First-principles data

DFT-PBEsol predicts that 2H-aluminum nitride (+3% shear, axes [1-100] and [11-20]) has a total energy per atom referenced to zero strain of 3.573 meV per atom and a stress in shear of 3.651 GPa.
PET-OMAD-S (machine-learned potential) gives Ca6MoWO12 [R-3] (+3% uniaxial strain along [11-20], other dimensions held) a total energy per atom referenced to zero strain of 7.087 meV per atom and a uniaxial tensile stress (negative in compression) of 5.445 GPa.
SevenNet-l3i5 (machine-learned potential) predicts that Ta4Ru2NiAl9 [P4mm] (-4.5% biaxial strain in the (001) plane) has a total energy per atom referenced to zero strain of 32.98 meV per atom and an average in-plane normal stress (+ tensile, − compressive) of -7.473 GPa.
MEAM (force field) predicts that rock-salt niobium carbide (biaxially strained by +0.8% in the (110) plane) has a total energy per atom referenced to zero strain of 2.841 meV per atom and an average in-plane normal stress (+ tensile, − compressive) of 4.753 GPa.
MACE-MPA-0 (machine-learned potential) gives YbRbSe2 [No. 166] (biaxially strained by +0.5% in the (0001) plane) (remark: doubtful: it relaxed to a cell whose proportions differ from the given one's by over 8%) a total energy per atom referenced to zero strain of 0.186 meV per atom and an average in-plane normal stress (+ tensile, − compressive) of 0.186 GPa.
DFT-HSE06 gives Ag2Mn3Ir [No. 6] (biaxially strained by -3% in the (001) plane) (remark: doubtful) a total energy per atom referenced to zero strain of 10.99 meV per atom and an average in-plane normal stress (+ tensile, − compressive) of -2.848 GPa.
MACE-MPA-0 (machine-learned potential) predicts that CoRh2 [No. 12] (uniaxial [010] strain of +0.75%) has a total energy per atom referenced to zero strain of 0.805 meV per atom and a uniaxial tensile stress (negative in compression) of 2.564 GPa.
PET-MAD-S 1.6 (machine-learned potential) predicts that ZrHf3O8 [No. 38] (biaxially strained by +3% in the (001) plane) has a total energy per atom referenced to zero strain of 35.74 meV per atom and an average in-plane normal stress (+ tensile, − compressive) of 16.35 GPa.
DFT-r2SCAN predicts that In3Ni2 [No. 164] ([0001] axis strained by +2.4%, remaining dimensions unchanged) (remark: doubtful) has a total energy per atom referenced to zero strain of 6.056 meV per atom.
GFN1-xTB (tight binding) gives Co3MoSi4 [No. 146] (biaxially strained by +0.5% in the (0001) plane) a total energy per atom referenced to zero strain of 0.254 meV per atom and an average in-plane normal stress (+ tensile, − compressive) of 0.764 GPa.
DFT-PBEsol gives wolframite-type GaTaO4 [P2/c] (+1% biaxial strain in the (001) plane) a total energy per atom referenced to zero strain of 2.329 meV per atom and an average in-plane normal stress (+ tensile, − compressive) of 3.459 GPa.
SevenNet-l3i5 (machine-learned potential) predicts that AuAg7Ca2P4 [No. 6] (biaxially strained by -1.2% in the (001) plane) has a total energy per atom referenced to zero strain of 1.659 meV per atom and an average in-plane normal stress (+ tensile, − compressive) of -1.175 GPa.
MACE-MPA-0 (machine-learned potential) predicts that TiCoCu [I4mm] (+1.6% biaxial strain in the (001) plane) has a total energy per atom referenced to zero strain of 5.938 meV per atom and an average in-plane normal stress (+ tensile, − compressive) of 4.531 GPa.
DFT-r2SCAN predicts that pyrite-type platinum dioxide (biaxially strained by -2.4% in the (111) plane) has a total energy per atom referenced to zero strain of 22.82 meV per atom and an average in-plane normal stress (+ tensile, − compressive) of -15.58 GPa.
DFT-r2SCAN gives K2SI3Br3 [No. 42] (biaxially strained by +2.4% in the (001) plane) a total energy per atom referenced to zero strain of 1.879 meV per atom and an average in-plane normal stress (+ tensile, − compressive) of 0.337 GPa.
DFT (LDA) predicts that NbTiO4 [No. 119] (+6.75% shear, axes [100] and [001]) (remark: doubtful) has a total energy per atom referenced to zero strain of 5.173 meV per atom and a stress in shear of 2.127 GPa.